Computed values

Sr2SnGeSe5 [#36] | HSE | calculated VBM–CBM gap: 0.00 eV
CsBiMgI6 [#149] | r2SCAN+rVV10 | V/N: 48.4 Å³ per atom
Y3IrPdAgIn3 [P-6] | r²SCAN | Ag 4d orbital occupancy per atom: 9.7 | band center ε_4d − E_F of occupied Ag states: -5.55 eV | In 5s orbital occupancy per atom: 1.2 | band center ε_5s − E_F of occupied In states: -5.87 eV | In 5p orbital occupancy per atom: 2.3 | band center ε_5p − E_F of occupied In states: -2.44 eV
Na4MnPu3S8 [#166] | r²SCAN | saturation magnetization: 0.29 T | spin polarisation at the Fermi level: 100 %